a collision-limit estimate on CCSD(T)//PBE0-D3(BJ) run on gas-phase reaction ZnMeCl → ZnCl + Me (remark: not checked against measurements) finished: log10 k∞ (s⁻¹), upper bound, 200 °C = -18.2, log10 k∞ (s⁻¹), upper bound, 300 °C = -11.9, log10 k∞ (s⁻¹), upper bound, 400 °C = -7.5
ωB97M-V//ωB97X-D3(BJ) run on the gas-phase dissociative electron attachment e⁻ + HfCp2(OH)2 → HfCp(OH)2 + Cp⁻ (remark: not checked against measurements) finished: 0 K thermochemical threshold energy = 1.95 eV
PBE0-D3(BJ)//ωB97X-D3(BJ) run on reaction SeBr(NH₂)(g) + e⁻ → SeBr(g) + NH₂⁺(g) + 2e⁻ (remark: not checked against measurements) finished: 0 K thermochemical threshold energy = 13.60 eV
r2SCAN+rVV10 with HSE06 band edges run on rhombohedral germanium(II) telluride, Ge-site Y (Y_Ge), μi = μi(pure element) for every species (remark: not checked against measurements) finished: defect formation energy E^f for a mid-gap Fermi level = -3.04 eV, lowest-formation-energy charge state at midgap = 1 e
rev-vdW-DF2//r2SCAN+rVV10 run on Br-covered Au(100) at a coverage of 11.9 Br atoms/nm², starting from the clean surface, reaction 1/2 Br2(g) → Br(surface), surface area of 1.34 nm² per cell (remark: r2SCAN+rVV10 missed its lab check; a rebuilt layer, which a real surface needn't reach) finished: mean differential reaction energy over the range from zero to this coverage = -0.75 eV, mean ΔE_rxn from 8.9 nm⁻² up to this coverage = -0.25 eV
HSE06+rVV10 on r2SCAN+rVV10 geometries run on single Cd atom on freestanding 1T-PtSe₂ monolayer with one Se vacancy in the top Se layer, relaxed adsorption geometry, approach from above, periodic sheet of 47 atoms finished: HOMO energy relative to the vacuum level on the atom's side = -5.38 eV, LUMO level, with the atom-side vacuum level as zero = -4.38 eV
DFT-PBEsol run on perovskite SrTiO3 with 1 Ba for Sr in 4 formula units, (001) film clamped to the lattice of SrMoO3, space group Pmm2, pseudocubic axes a ≤ b (remark: not checked against measurements; for one orientation of the dopants; its symmetry isn't settled) finished: cell length a = 3.951 Å, lattice parameter b = 3.951 Å, c lattice parameter = 3.887 Å, Vf.u. = 60.69 Å^3, average inter-octahedral bond angle at the shared anions = 173.6 °
r2SCAN+rVV10 run on hydroxylated m-ZrO₂(-111) with 4.5 bridging OH/nm², reaction O-H* + Hf(MeCp)2Me(OMe) → O-Hf(MeCp)2Me* + MeOH (Hf(MeCp)2Me(OMe) = methoxo(methyl)bis(methylcyclopentadienyl)hafnium), A = 1.33 nm² per cell finished: length of the new Hf-O bond in the product = 1.94 Å
DFT (r2SCAN) run on amorphous In-Ga-Zn oxide (In:Ga:Zn = 2:1:2), O atom (bonded to 2 In and 2 Zn; 3.70 Å from the defect) at an O vacancy (charge 0; the missing O was bonded to 1 In and 2 Ga; nearest metals Ga at 1.6 Å, Ga at 1.6 Å, In at 2.7 Å, Ga at 3.2 Å and Zn at 3.3 Å) (remark: not checked against measurements; a learned potential made the glass; with the core hole its sign may differ) finished: initial-state O 1s core-level binding energy shift relative to the O average in the defect-free film = 0.33 eV, initial-state ΔBE(O 1s) vs. the same atom without the defect = 0.06 eV
PBEsol in Quantum ESPRESSO on r2SCAN+rVV10 geometries run on short-circuited TaN(111)/wz-Al₀.₆₇Sc₀.₃₃N(0001)/TaN(111) heterostructure with each electrode terminated by its N plane, single-domain film of 8 cation layers, zigzag-chain ordering of the minority cation, abrupt interfaces, rocksalt TaN coherently strained to the film (remark: not checked against measurements; the electrode is strained by up to 5.4%; an electrode reconstructed) finished: through-thickness electric field in the film (positive along P, negative against it) = -0.4 MV/cm
rev-vdW-DF2//r2SCAN+rVV10 run on SrF₂ (bulk) (Fm-3m), etch reaction SrF2(s) + 2 H(Me2amd)(g) → Sr(Me2amd)2(g) + 2 HF(g) (Me2amd = N,N'-dimethylacetamidinate) (remark: only r2SCAN+rVV10 has a lab check's verdict) finished: overall energy of reaction per atom etched = 5.10 eV
r2SCAN+rVV10 run on F dopant on the O site at the 180° (010) domain wall in orthorhombic Pca2_1 HfO₂, DW type: tetragonal pattern conserved with no polar-layer offset, charge: +1, defect position in nonpolar parent cell: (0.25, 0.75, 0.25), site: 3-fold O, DW area per defect: 53 Å², DW motion: O stays in its cation tetrahedron (remark: not checked against measurements) finished: pristine-wall migration barrier for the same area of wall = 0.264 eV
ωB97M-V//r2SCAN+rVV10 run on α-AlF3(01-12) at its fivefold site, reaction Al* + PMe3(g) → Al(PMe3)* at a top Al atom (originally bonded to 5 F), 1.92 nm² cell (remark: not checked against measurements) finished: reaction energy for uptake of the ligand = -2.06 eV
DFT-PBEsol run on LiPd (P-6m2) (remark: not checked against measurements) finished: aa component of the squared intraband plasma frequency, (ħω_p,aa)² = 54.3 eV², c-axis Drude plasma energy squared = 12.1 eV²
HSE06 on r2SCAN geometries run on amorphous multicomponent oxide with In, Ga and Zn cations in a mole ratio of 2:1:1, Zn atom (bonded to 4 O at 1.89 to 2.13 Å), defect-free quenched configuration #5 (remark: such values missed their lab check; a learned potential made the glass) finished: ⁶⁷Zn NQCC (C_Q) = -26.9 MHz
HSE06 on r2SCAN geometries run on amorphous multicomponent oxide with In, Ga and Zn cations in a mole ratio of 1:1:2, O atom (bonded to 2 In, 1 Ga and 1 Zn at 1.99 to 2.20 Å), defect-free quenched configuration #6 (remark: such values missed their lab check; a learned potential made the glass) finished: electric quadrupole coupling constant C_Q of the O-17 nucleus = -2.86 MHz
a mean-field microkinetic model on optB88-vdW//rev-vdW-DF2 (worse than guessing on published processes) run on thermal ALD cycle CoCl₂ → purge → Si₃H₈ → purge for CoSi on the Co/Si-terminated (100) surface of CoSi, doses: 10 Pa for 2 s then 100 Pa for 10 s, with 5 s purges (remark: this model missed its lab check; growth from the precursor alone may be false; some by-products' volatility is assumed; self-limited growth, off the film's composition; the amount may depend on the film's assumed reach) finished: net number of Co atoms deposited per unit area per cycle at 300 °C = 21 atoms/nm², net number of Si atoms deposited per unit area per cycle at 300 °C = 42 atoms/nm²
r2SCAN+rVV10 run on amorphous HfSiO4, reaction Hf-O + H2O → Hf-OH + H-O of one molecule with one Hf-O bond, at one 1.87 Å bond picked for a low product, with the attacked Hf bonded to 6 O, and the leaving O to 2 Hf at an angle of 149° to the bond (remark: a learned potential made the glass; other bonds change too; the molecule splits at another bond first; the attacked bond doesn't fully break) finished: ZPVE contribution to the reaction energy ΔEr (w.r.t. the gas-phase reactant and guest-free glass) = 0.10 eV
DFT (r2SCAN) run on cubic columbium (Im-3m), H in an interstitial position (Hᵢ) (remark: not checked against measurements) finished: ΔEf relative to the most stable H site = 0.00 eV
r2SCAN+rVV10 run on hydrogenated amorphous silicon carbon nitride (SiCN:H) with 21 at.% H (model composition Si₄₆N₃₂C₂₆H₂₈), reaction Si-C + HF → Si-F + H-C of one molecule with one Si-C bond, single typical site, bond length 1.91 Å, target Si coordination: 2 N and 2 C, leaving C coordination: 4 Si, angles to the bond at C: 98°, 118°, 137° (remark: the glass is a bond-switching model; other bonds change too; this glass's gap and easiest reactions may be those of defects) finished: ZPVE contribution to the reaction energy ΔEr (w.r.t. the gas-phase reactant and guest-free glass) = 0.13 eV
rev-vdW-DF2//r2SCAN+rVV10 run on fluorinated (111)-oriented slab of bixbyite In₂O₃ with 3.4 × 10¹⁴ fluorine atoms per cm², ligand transfer F* + HCl → Cl* + HF, which hands Cl to a top In atom (originally bonded to 3 O and 3 F), surface area of 1.78 nm² per cell (remark: not checked against measurements) finished: E_ads before reaction (negative = bound) = -0.17 eV, ΔE (separated reactants → separated products) = -0.37 eV, ΔE_rxn (separated reactants → adsorbed products, before desorption) = -1.28 eV, desorption energy (E_des) of the gas-phase product = 0.91 eV
hybrid DFT (HSE06) run on wurtzite ZnO with 50% Be on the cation sublattice, zero pressure, one Zn₂₄Be₂₄O₄₈ SQS, single-domain state (remark: the same calculation in r2SCAN+rVV10 missed its lab check) finished: piezoelectric coefficient d31 = -1.5 pm/V, piezoelectric coefficient d15 = -3.3 pm/V
r2SCAN-D4//ωB97X-D3(BJ) run on the reactant complex of the gas-phase ligand exchange Pt(MeCp)(CH3)3 + Al(CH3)3 → Pt(CH3)4 + Al(MeCp)(CH3)2, singlet (remark: not checked against measurements) finished: H_rel (298 K, separated reactants as zero) = -11.9 kJ mol⁻¹
ωB97M-V//r2SCAN+rVV10 with a CCSD(T) cluster correction run on hydroxylated α-cristobalite SiO₂(101) with 4.9 single silanols per nm², reaction O-SiMe2(NMe2)* + N2H4 → O-SiMe2(NHNH2)* + HNMe2 (co-reactant's ligand exchange; following O-H* + SiMe2(NMe2)2 → O-SiMe2(NMe2)* + HNMe2; the grafted Si is bonded to one O of the surface), A = 1.63 nm² per surface cell (remark: not checked against measurements) finished: E_ads before reaction (negative = bound) = -0.80 eV, energy of the separated products relative to the separated reactants = 0.24 eV, ΔE_rxn from the separated reactants to the adsorbed products, prior to desorption = -0.15 eV, E_des of the gaseous product = 0.40 eV
transition-state theory on optB88-vdW//r2SCAN+rVV10 (no better than guessing on published processes) run on clean Ru(0001) vs. SiOCH modelled as methylated a-SiO₂ with 2.8 Si-CH₃/nm² and 1.4 OH/nm², initial uptake of (2,4-dimethylpentadienyl)(ethylcyclopentadienyl)ruthenium after the inhibitor acetylacetone (enol) (100 Pa; a full layer wherever it stays), p_precursor = 10 Pa (remark: r2SCAN+rVV10 missed its lab check on sticking probabilities; first steps on ideal surfaces, not a film's selectivity; one patch of a glass that a learned potential made; the limits are for a further step that takes 1 s or no time; the slab may have a lower form; this approach missed its lab check on selectivity; uptake on Ru(0001) may be too high; uptake on SiOCH may be too low) finished: minimum log10 ratio of the uptake rate on Ru(0001) to that on SiOCH at 150 °C = -2.2, upper limit of log10 of the uptake rate on Ru(0001) over that on SiOCH at 150 °C = -0.7
PBE0-D3(BJ)//ωB97X-D3(BJ) run on gas-phase reaction Si(OCH3)3(CH2CH2CH3) + Si(O)(OSiH3)3 → Si(OCH3)3(CH2CH2CH2) + Si(OH)(OSiH3)3, second reactant: a molecular model of a non-bridging oxygen, which is an Si-O radical; surface modeled: silica (remark: not checked against measurements) finished: doublet TS enthalpy relative to isolated reactants (T = 298 K) = -38.9 kJ mol⁻¹
r2SCAN+rVV10 run on rutile TiO2 with 1 Mg for Ti and 1 O vacancy in 8 formula units, lowest arrangement found, (001) film at -2% biaxial strain, space group Cm, the ideal rutile cell's axes a ≤ b (remark: not checked against measurements; undoped rutile TiO2 comes out much too soft; includes local shifts around the defects) finished: average polar displacement of Ti along a = 0.005 Å, average Ti polar off-centering along b = 0.005 Å, site-averaged Ti polar displacement δc = 0.094 Å
r2SCAN+rVV10 run on NiCl2(10-14), reaction Ni* + CH3CN(g) → Ni(CH3CN)* at a top Ni atom (originally bonded to 5 Cl), 1.44 nm² cell (remark: not checked against measurements) finished: reaction energy for uptake of the ligand = -0.91 eV
rev-vdW-DF2 with HSE06 band edges run on zinc-blende boron nitride, B-site Ti (Ti_B), μi = μi(pure element) for every species (remark: not converged with the cell's size; not checked against measurements) finished: defect formation energy E^f for a mid-gap Fermi level = 5.77 eV, lowest-formation-energy charge state at midgap = 1 e
PBEsol on r2SCAN geometries run on Ir at an Ru site in a-Ru₅₀Zr₅₀, averaged over sites (remark: not checked against measurements; a learned potential made the glass) finished: formation energy of the substitutional atom, bulk Ir and Ru references = -0.89 eV
rev-vdW-DF2 run on cyclo[C(CHCH₃)CHCHCHCH]/RuAl(100) adsorption system (Al-terminated surface) finished: minimum adsorbate–surface C–Al distance = 2.13 Å, longest C-C bond length in the adsorbate = 1.52 Å
r2SCAN+rVV10 run on trigonal tellurium (P3₁21), C substitutional (C_Te) finished: number of unpaired electrons in the 0 charge state = 0.0, number of unpaired electrons in the -1 charge state = 1, number of unpaired electrons in the -2 charge state = 0.0, μ_C in the PAW sphere at defect charge state q = -1 = 0.14 Bohr magnetons